DFT results

r²SCAN+rVV10 gives Ag₆BiCl₁₂ (R3̄) a N(EF) of 0.60 per eV per atom.
DFT (r2SCAN) gives Pd3CuSb (P21/m) a N(EF) of 0.28 per eV per atom.
DFT (r2SCAN) predicts that Ca2AgSn5 (I-42m) has a N(EF) of 0.45 per eV per atom.
DFT (r2SCAN) predicts that RhPtP (Pcca) has a N(EF) of 0.39 per eV per atom.
DFT (r2SCAN) gives Fe₂RhPt (Cmmm) a N(EF) of 0.54 per eV per atom.
DFT (r2SCAN) gives Co2Pd6Cu (Fmmm) a N(EF) of 0.50 per eV per atom.
DFT (r2SCAN) gives Y₂Fe₂Ir₃B₄ (Fmmm) a N(EF) of 0.35 per eV per atom.
DFT (r2SCAN) predicts that Y₂Co₃Al₁₄ (P6₃/mmc) has a N(EF) of 0.36 per eV per atom.
DFT (r2SCAN) predicts that Sc₅TeSe₅ (C2/m) has a N(EF) of 0.46 per eV per atom.
DFT (r2SCAN) predicts that Hf₄ZnGa₁₀Al (P4mm) has a N(EF) of 0.21 per eV per atom.
DFT (r2SCAN) predicts that CaAg2Sn2 (I4/mmm) has a N(EF) of 0.34 per eV per atom.
DFT (r2SCAN) predicts that Pd2AgZn5 (I4/mmm) has a N(EF) of 0.27 per eV per atom.
DFT (r2SCAN) predicts that La₂Pt₄Sn₃Ge (P4̄m2) has a N(EF) of 0.53 per eV per atom.
DFT (r2SCAN) gives MgZr₂Rh (P4mm) a N(EF) of 0.40 per eV per atom.
DFT (r2SCAN) predicts that Ag₂Ir₃O₈ (C2/m) has a N(EF) of 0.41 per eV per atom.
DFT (r2SCAN) gives Hf₂NbSn (P4/mmm) a N(EF) of 0.60 per eV per atom.